C16H18O2 in Fdd2
functional: r2SCAN+rVV10
E(VB) − E(VB−1): 0.00 eV

LiTlZrSe3 in P21/m
functional: r2SCAN+rVV10
E(VB) − E(VB−1): 0.27 eV

RbNi2S3 in R-3m
functional: r2SCAN
E(VB) − E(VB−1): 0.00 eV

AlNSCl3 in P21/c
functional: r2SCAN+rVV10
E(VB) − E(VB−1): 0.00 eV

Na4FeH6 in P4/mnc
functional: r2SCAN
E(VB) − E(VB−1): 0.00 eV

KAgHfSeS2 in P21/m
functional: r2SCAN
E(VB) − E(VB−1): 0.62 eV

NaTl2InI4 in P2/m
functional: r2SCAN+rVV10
E(VB) − E(VB−1): 1.88 eV

C24H18N4 in P-1
functional: r2SCAN+rVV10
E(VB) − E(VB−1): 0.11 eV